Simulation summary

tetragonal Ni3Co2 [I4/mmm]
functional: DFT-r2SCAN
cell volume per atom: 10.7 Å^3/atom

trigonal Pd2TlSe3 [P-3m1]
functional: DFT-r2SCAN
ρ: 7.66 g/cm^3
energy above the convex hull of competing phases: -44 meV/atom
atomisation energy per atom: 3.43 eV/atom

rhombohedral Fe8Mn [R-3]
functional: DFT-r2SCAN
remark: the magnetic order is undecided
magnetic moment per atom: 2.76 μB per atom

brannerite-type thorium titanate
functional: Boltzmann equation in the hybrid HSE06
relative coherence contribution to the lattice thermal conductivity at room temperature (BTE, HSE06): 18.84 %
avg. phonon linewidth/frequency (300 K, BTE, HSE06): 7.78 %
directionally averaged HSE06 κL at room temperature: 3.21 W/m-K

tetragonal ordered ZnSe0.5S0.5 [P-4m2], (112) slab
functional: DFT-r2SCAN
specific surface energy: 0.47 J m-2

monoclinic Ta2Zr2C3 [C2/m], (31-1) slab
functional: DFT-r2SCAN
specific surface energy: 2.07 J m-2

monoclinic GaScO3 [C2/m], temperature: 300
functional: DFT-HSE06
κL along the highest-κL direction (BTE, HSE06, 300 K): 33.10 W/m-K
mean phonon thermal conductivity κph at room temperature for isotopically pure material (Boltzmann transport, HSE06): 22.69 W/m-K
Γ_4ph/Γ_total of heat-carrying modes (300 K, BTE, HSE06): 3.5 %
phonon mean free path at 50% cumulative lattice thermal conductivity at room temperature (BTE, HSE06): 69.3 nm
κL along a at room temperature (HSE06, BTE): 15.56 W/m-K
phononic thermal conductivity κph parallel to the crystallographic b axis at room temperature from the BTE at the HSE06 level: 33.10 W/m-K

triclinic Ti4Fe6O15 [P-1]
functional: r2SCAN+U
shear modulus: 66 GPa
elastic modulus: 177 GPa

tetragonal CdLaSbO [P4/nmm]
functional: DFT-r2SCAN
lattice thermal conductivity along the a axis at room temperature from the Boltzmann transport equation with r2SCAN: 2.74 W/m-K
lattice contribution to the thermal conductivity along b at room temperature (Boltzmann transport, r2SCAN meta-GGA): 2.74 W/m-K
phonon thermal conductivity along the c axis at room temperature from r2SCAN Boltzmann transport calculations: 1.70 W/m-K
mean free path above which phonons carry half of the heat at room temperature (Boltzmann transport, r²SCAN): 21.7 nm
isotopically pure average lattice thermal conductivity at room temperature (r2SCAN, BTE): 2.40 W/m-K
4ph scattering rate Γ_4ph normalised by the total rate for heat-carrying modes at room temperature (BTE with r2SCAN force constants): 8.4 %

BaPdGe2 [Pmmn]
functional: r2SCAN+rVV10
E_form: -0.68 eV/atom

orthorhombic IrMn2 [Cmmm]
functional: r2SCAN, by a search for non-collinear orders
net magnetic moment (non-collinear calculation): 0.26 μB per formula unit

tetragonal Hf3Ba4O10 [I4/mmm]
functional: an optimally tuned hybrid (PBE-based)
tuned short-range exact-exchange mixing parameter: 25.2 %
spatial spread of the Wannier orbital on which the hybrid functional is tuned: 1.55 Å²

Heusler TiFe2Si, temperature: 300, mass of: Si, mass: 119.0
functional: Boltzmann equation in r2SCAN, with Si's mass set to 119
share of κ_lat due to interband phonon tunnelling at room temperature (r2SCAN, Boltzmann equation, mass substitution on one element): 0.00 %
4-phonon to total scattering rate ratio τ_4ph⁻¹/τ_tot⁻¹ for heat-carrying modes with one element's mass rescaled (phonon BTE, r2SCAN, 300 K): 4.0 %
phonon mean free path at 50% cumulative lattice thermal conductivity at room temperature (BTE, r2SCAN, one element's mass changed): 48.6 nm
κph,a (300 K, r2SCAN BTE, modified mass for one atomic species): 32.11 W/m-K
κl,b (300 K, BTE, r2SCAN, mass substitution on one element): 32.11 W/m-K
κph ∥ c (300 K, phonon BTE, DFT-r2SCAN, modified mass for one element): 32.11 W/m-K

monoclinic Ta3PrO9 [P2_1/m]
functional: DFT-r2SCAN
shear modulus: 92 GPa
elastic modulus: 229 GPa

hexagonal PbAl5Ba5 [P-6m2]
functional: r2SCAN, from the Fermi surface
mean free-carrier plasma frequency ωpl: 2.27 eV

cubic barium polonide [Fm-3m], (100) slab
functional: DFT-r2SCAN
specific surface energy: 0.27 J m-2

triclinic V2Ag3O8 [P-1]
functional: Boltzmann equation in the hybrid HSE06
remark: without scattering by spins, k-mesh untested
ratio of maximum to minimum directional lattice thermal conductivity at room temperature from the Boltzmann transport equation with HSE06: 4.87
lattice contribution to the thermal conductivity at room temperature, minimized over direction (Boltzmann equation, HSE06 hybrid functional): 1.34 W/m-K
directionally averaged HSE06 κL at room temperature: 4.56 W/m-K

tetragonal In5Zn [I4/mcm]
functional: r2SCAN, with independent particles
film extinction coefficient at 248 nm: 2.45
n_film(248 nm): 0.24

CdSiAsP [I212121]
functional: DFT-r2SCAN
lattice thermal conductivity along the a axis at room temperature from the Boltzmann transport equation with r2SCAN: 9.20 W/m-K
lattice contribution to the thermal conductivity along b at room temperature (Boltzmann transport, r2SCAN meta-GGA): 8.82 W/m-K
phonon thermal conductivity along the c axis at room temperature from r2SCAN Boltzmann transport calculations: 8.38 W/m-K
mean free path above which phonons carry half of the heat at room temperature (Boltzmann transport, r²SCAN): 307.9 nm
isotopically pure average lattice thermal conductivity at room temperature (r2SCAN, BTE): 8.94 W/m-K
4ph scattering rate Γ_4ph normalised by the total rate for heat-carrying modes at room temperature (BTE with r2SCAN force constants): 10.9 %

pyrite-type rhodium(IV) oxide
functional: DFT-r2SCAN
remark: without scattering by electrons or spins; metallic, and in good metals electrons carry most of the heat; the lattice part leaves out scattering by electrons, so may be too high
lattice thermal conductivity along the a axis at room temperature from the Boltzmann transport equation with r2SCAN: 102.21 W/m-K
lattice contribution to the thermal conductivity along b at room temperature (Boltzmann transport, r2SCAN meta-GGA): 102.21 W/m-K
phonon thermal conductivity along the c axis at room temperature from r2SCAN Boltzmann transport calculations: 102.21 W/m-K
isotopically pure average lattice thermal conductivity at room temperature (r2SCAN, BTE): 102.43 W/m-K
largest principal value of the r2SCAN BTE lattice thermal conductivity tensor at room temperature: 102.21 W/m-K

monoclinic Sc4SbTe4 [C2/m]
functional: DFT-r2SCAN
compression modulus: 48 GPa

La2PtCu3 [Fmmm]
functional: r2SCAN, with independent particles
film extinction coefficient at 193 nm: 1.86
n_film(193 nm): 1.15

tetragonal Ti8N5 [P-4m2]
functional: DFT-r2SCAN
E_form: -1.58 eV/atom

tetragonal Ga4GeSb2Te [I-42m]
functional: a photodiode's simulation (drift-diffusion, with HSE06's gap and carriers and r2SCAN's spectrum)
photodetector bandwidth: 98.02 GHz
product of 3 dB bandwidth and QE: 85.80 GHz
saturation photocurrent density: 37571.9 A/cm²
QE at 940 nm: 88 %

rhombohedral PrCsS2 [R-3m]
functional: DFT-HSE06
remark: 4f levels left out
calculated minimum direct band gap: 3.42 eV
bandgap calculated with spin–orbit coupling (SOC): 2.99 eV

MgBe2Te3 [Imm2]
functional: DFT-PBEsol
cell volume per atom: 25.4 Å^3/atom

monoclinic cobaltous iodate [P2_1]
functional: r2SCAN+U
ρ: 5.09 g/cm^3
energy above the convex hull of competing phases: -60 meV/atom
experiment: Co(IO3)2 (phase not stated): density 5.09 g/cm³ (298 K)

CuIn5Se4S4 [P-42m], (001) surface
functional: DFT-r2SCAN
specific surface energy: 0.22 J m-2

cubic SnCa6O8 [Fm-3m]
functional: r2SCANh
calculated minimum direct band gap: 4.76 eV
bandgap calculated with spin–orbit coupling (SOC): 4.75 eV
ρ: 3.77 g/cm^3
energy above the convex hull of competing phases: 13 meV/atom

tetragonal SnCd2GeAs4 [I-4]
functional: Boltzmann equation in r2SCAN+rVV10
remark: without scattering by electrons
highest-to-lowest directional ratio of lattice thermal conductivity κl at room temperature obtained by solving the BTE with r2SCAN force constants: 1.04
lattice thermal conductivity along the least conductive direction at room temperature (BTE, r2SCAN): 6.76 W/m-K
κl,avg (300 K, phonon BTE, r2SCAN): 6.95 W/m-K

cubic GaMg3 [Pm-3m]
functional: DFT-r2SCAN
cell volume per atom: 20.1 Å^3/atom

YRh6P4 [P-6]
functional: DFT-r2SCAN
calculated band gap: 0.00 eV